Computed values

crystal, symmetry, method, result
MnPd2O6, P-31m, r2SCAN+rVV10 shifted to the HSE06 gap, direct absorption edge (α = 1 μm⁻¹) 3.10 eV; calculated offset of the absorption onset above the band gap 0.51 eV; direct absorption edge (α = 10 μm⁻¹) 3.36 eV; absorption coefficient at 589 nm from direct transitions 0.00 per μm; ideal solar cell efficiency for a 0.5 μm thick absorber with direct absorption only 2.8 %
C14H14N2O4, P-1, r2SCAN+rVV10, electron effective mass mn* (density of states) 5.8 mₑ; conduction band effective density of states Nc at 300 K 3.5e+20 cm⁻³; ΔE to next CB 0.94 eV; effective mass of a hole (m*h) 18 mₑ; hole density-of-states effective mass 15 mₑ; hole effective density of states (Nv) at 300 K 1.5e+21 cm⁻³
Ca6AsP2Cl3, C2/m, r2SCAN+rVV10, calculated min. direct gap 2.00 eV
Cs2PbMgI6, Fm-3m, r2SCAN+rVV10, Cs 5p orbital occupancy per atom 6.0; band center ε_5p − E_VBM of occupied Cs states -7.50 eV; Pb 6s orbital occupancy per atom 2.0; band center ε_6s − E_VBM of occupied Pb states -6.71 eV; Pb 6p orbital occupancy per atom 1.6; I 5p orbital occupancy per atom 5.6
LiTlPbCl6, P-31c, r2SCAN+rVV10, lithium electric field gradient (Vzz) -0.009 ×10²¹ V/m²; EFG asymmetry parameter η at the Li site 0.00; abs(CQ) for Li 0.0086 MHz; frequency of the uppermost Li NQR line 0.0043 MHz; thallium electric field gradient (Vzz) 1.18 ×10²¹ V/m²; EFG asymmetry parameter η at the Tl site 0.00
C10H13O11Pr, P-1, r2SCAN+rVV10, V/N 9.4 Å^3/atom
C22H24O2, P-1, r2SCAN+rVV10 shifted to the HSE06 gap, index of refraction at 589 nm along a principal axis tilted 55° from a 1.54; index of refraction at 589 nm along a principal axis tilted 39° from a 1.95; 589 nm refractive index for polarization 36° off the c-axis 2.03
BaMgAlSn2, I-4m2, r²SCAN, unscreened plasma frequency 3.81 eV; root-mean-square Fermi velocity 6.18 ×10⁵ m/s; ρ0λ product 22.8 ×10⁻¹⁶ Ω m²; minimum plasma energy ħω_p 2.95 eV; maximum plasma frequency 5.12 eV; resistivity–mean free path product along the best axis 13.7 ×10⁻¹⁶ Ω m²